DFT results

amorphous In-Ga mixed oxide with a molar In-to-Ga ratio of 1:1, O atom (bonded to 3 Ga; 1.66 Å from the defect) at interstitial H (charge -1; as a hydroxyl; nearest metals Ga at 2.4 Å, In at 2.5 Å, In at 2.6 Å, Ga at 2.6 Å and Ga at 2.8 Å) by HSE06 on r2SCAN geometries (remark: such values missed their lab check; a learned potential made the glass; it may ionize in a larger cell; metals trap two of the electrons, and in HSE06 such forms are almost never as stable as charge +1; includes a lasting rearrangement of the glass) -> ¹⁷O quadrupolar coupling constant C_Q 4.97 MHz
bare Ru(0001), band of the C-O stretch of O bonded to C and Ru (the lower in wavenumber of 2 such; one mode per cell) at the reacting site before the step W(CO)5* → W(CO)4* + CO* (earlier: W(CO)6 dissociates at its bond to CO), 1.0 nm² cell by GGA-PBEsol (remark: such values missed their lab check in r2SCAN+rVV10) -> harmonic frequency ω 1474 cm^-1